Q: What does vdW-DF2 give for H_i^0 in Pb5SSe3Te (I4mm) (30-atom supercell, referenced to the pure elements) (remark: doubtful: it includes the strain energy of another functional's geometry)?
A: The defect formation enthalpy ΔH_f is 2.2 eV.

Task: estimate the r²SCAN+SOC result for Ga2BP3 (Cm).
Answer: electron effective mass m* 0.31 m0

Task: estimate the DFT (PBEsol) result for the (100) face of PdTe5 (P2/m) (20.3 Å slab).
Answer: electronic DOS in a window of about ±0.2 eV centered on the Fermi energy 0.528 states/eV per atom

Task: estimate the DFT (r2SCAN) result for Np4SO3 (Pm-3m) (remark: doubtful).
Answer: electronic DOS in a window of about ±0.4 eV centered on the Fermi energy 1.245 states/eV per atom and spin polarization near E_F 55.78 %

Task: estimate the DFT (PBEsol) result for a (001) film of ScZrBi (about 8 Å thick (on the ordered crystal's own axes), with Hf for the outermost Sc).
Answer: mean distance to the closest neighbouring atom 3.004 Å, thickness d from the bottommost to the topmost atom 5.167 Å and substituent–host nearest-neighbor distance in the film 3.013 Å

Task: estimate the PET-OMAD-S (machine-learned potential) result for a neutral Y interstitial in Y8InSn5 (I-4) (28-atom cell, from the pure elements).
Answer: defect formation enthalpy ΔH_f 2.2 eV

Task: estimate the DFT (PBEsol) result for IrSc2Lu4O12 (P1) (remark: doubtful: the gap is so narrow that the bands may be inverted).
Answer: reciprocal of the direction-averaged inverse hole effective mass 2.583 m0

Q: What does BEEF-vdW give for ZnRh2La2 (C2/c)?
A: The electronic DOS in a window of about ±0.2 eV centered on the Fermi energy is 0.607 states/eV per atom.